First-principles data

Crystal & Space group & System & Functional & Remark & ²⁷Al Fermi contact coupling A$_{iso}$ [MHz] & ²⁷Al anisotropic hyperfine constant b (A∥ = a + 2b) [MHz] \\
\hline
wurtzite AlN & P6$_{3}$mc & O$_\text{N}$–Ga$_\text{Al}$, charge 0, spin 1/2, about Cs symmetry, nucleus: Al with 4 N at 1.87 to 1.90 Å, 6.27 Å from the atom with the most spin, mean of 2 alike & DD-PBE0 on HSE06 geometries & this charge is never the stable one; rough, as it's sensitive to the k-mesh; the isotropic part lacks core polarization & 7.84 & -0.13 \\